DFT results

PBEsol gives the Ag2InGaTe4 (100) surface in I-42m (12.5 Å slab) a conduction band minimum below the vacuum level of 4.07 eV.
HSE06 gives SrMn2F6 in P-31m a V/N of 15.4 A^3/atom.
HSE06+D3(BJ) gives the As_S defect (4-fold site) in BiSbOS2 in Cmme (1 out of 12) (remark: doubtful) a net μ_spin per cell of 0.111 μ_B and a highest spin moment of any atom of 0.026 μ_B.
r2SCAN+SOC gives pentaniobium trisilicide in Fmmm a density of states within about 0.4 eV of the Fermi energy of 0.391 states/eV per atom.
PBEsol predicts that Ge2Bi2Se5 in Cm (remark: doubtful: the gap is so narrow that the bands may be inverted) has a conduction-band effective mass of 0.16 m₀.
HSE06 predicts that the Fe_Mg defect in karrooite (magnesium dititanate) in Cmcm (1 out of 6) has a calculated largest energy gap near the Fermi level of 1.674 eV, a calculated HOMO-LUMO energy gap ΔE_HL of 1.670 eV, a net μ_spin per cell of 4 μ_B and a highest spin moment of any atom of 3.531 μ_B. Measurements on undoped MgTi2O5 (pseudobrookite, Cmcm) find a band gap of 3.4 eV.
HSE06+D3(BJ) gives a sheet of NbSe5 in Cmcm (1 layer) a calculated bandgap energy of 0.00 eV.
N12 predicts that RuCuZn2 in Fm-3m has a density of states within about 0.2 eV of the Fermi energy of 0.305 states/eV per atom and a Fermi velocity averaged over the Fermi surface of 6.180 10⁵ m/s.
vdW-DF2 predicts that La2PdO2 in I4/mmm has a harmonic mean of the directional hole effective masses of 0.291 m₀.
PBEsol gives W substituting for Mg in Mg2Si in Fm-3m (1 in 32) (remark: doubtful) a ΔE_sub of 2.76 eV.
r2SCAN gives the neutral Hf_Co defect in Co2HfCSi in Cmcm (30-atom simulation cell) a maximum host-atom displacement Δr_max of 0.274 Å.
HSE06 predicts that the B_Ge defect in wurtzite-stannite copper zinc germanium sulfide (1 out of 4) has a calculated largest energy gap near the Fermi level of 1.918 eV and a calculated HOMO-LUMO energy gap ΔE_HL of 0.000 eV. Experimentally, undoped Cu2ZnGeS4 (wurtz-stannite, Pmn21) has a band gap of 2.02 eV (300 K, indirect, average or recommended value).
HSE06 gives the Sc4SiPS2 (100) surface in I-4m2 (5.2 Å slab) an electron work function of 3.41 eV.
r2SCAN predicts that the neutral V_W defect (next to 3 Mo and 5 W) in TaW4Mo in P21/m (24-atom cell, chemical potentials of the pure elements) has an energy of formation of 4.73 eV.
r2SCAN gives the RbSbF3Br (010) surface in P-1 (20.4 Å slab) a conduction band minimum below the vacuum level of 1.89 eV.
PBEsol predicts that a neutral La-on-In antisite in LaRhIn in P31m (27-atom cell, from the pure elements) has an energy of formation of 0.41 eV.
HSE06 predicts that Sc3RhZn8 in Cm has a density of states within about 0.4 eV of the Fermi energy of 0.358 states/eV per atom.
WC predicts that the Rh3Cu7 (110) surface in C2/m (14.1 Å slab) has an electron work function of 4.61 eV.
HISS gives the (100) surface of Fr2AgAuCl6 in I4/mmm (14.5 Å film) a conduction band minimum below the vacuum level of 4.82 eV.
PET-OMat-S (machine-learned potential) predicts that As substituting for Si in Co3Si in P63/mmc (1 in 6) has a ΔE_sub of 1.17 eV.
PET-OMat-S (machine-learned potential) predicts that Co2Ag2Cu in C2/m (remark: without LO-TO splitting) has a top zone-centre optical mode of 226 cm-1.
PBEsol gives IrNi3 in P4/mmm a v_L (polycrystal) of 5.580 km/s, a polycrystalline transverse sound velocity of 2.983 km/s and an elastic Debye temperature θ_D of 440.6 K.
r2SCAN gives the Ru4Ir4Ni (100) surface in I4/mmm (8.0 Å slab) an E_surf of 3.22 J m-2.
TM predicts that a two-dimensional crystal of In4S5Br (near configuration) (remark: doubtful) has a conduction band minimum below the vacuum level of 4.33 eV.
HISS predicts that the Mn_Cu defect in AgCu2PS4 in Pmn21 (1 out of 8) has a calculated largest energy gap near the Fermi level of 1.540 eV, a calculated HOMO-LUMO energy gap ΔE_HL of 1.540 eV, a net μ_spin per cell of 4 μ_B and a highest spin moment of any atom of 4.329 μ_B.
r2SCAN gives Cd5ZnS4Se2 in P1 a unit cell dimension a of 4.141 Å, a unit-cell edge length b of 6.801 Å and a unit-cell parameter c of 11.02 Å.
r2SCAN predicts that Te substituting for Cl in Sb4O5Cl2 in P21/c (1 in 8) has a net μ_spin per cell of 1 μ_B and a highest spin moment of any atom of 0.430 μ_B.
HSE06 predicts that the neutral Zn_Si defect in BaZn2GeSi in I4mm (25-atom cell, chemical potentials of the pure elements) (remark: doubtful: it includes the strain energy of another functional's geometry) has an energy of formation of 0.29 eV.
MACE-MPA-0 (machine-learned potential) predicts that PbRuO3 in P63mc has a V/N of 15.5 A^3/atom.
PBEsol predicts that the Rb2VCl3F (100) surface in Immm (4.2 Å slab) (remark: not the ground state) has a conduction band minimum below the vacuum level of 2.11 eV.
HSE06 predicts that the neutral V_S defect (site 5 of 8) in CaSb2S4 in P1 (28-atom simulation cell) has a calculated largest energy gap near the Fermi level of 1.849 eV and a calculated HOMO-LUMO energy gap ΔE_HL of 1.849 eV.
r2SCAN+D3(BJ)-ATM predicts that Mo2V2S5Se3 in P1 (remark: doubtful: a missing or small moment may come from starting with too little spin, or none) has a density of states within about 0.4 eV of the Fermi energy of 0.529 states/eV per atom.